Computed values

Calculations on SnHg3ZnS5 (R3m) with MACE-MPA-0 (machine-learned potential) (remark: without LO-TO splitting) yield a highest-frequency Γ mode without LO–TO splitting of 292 cm⁻¹.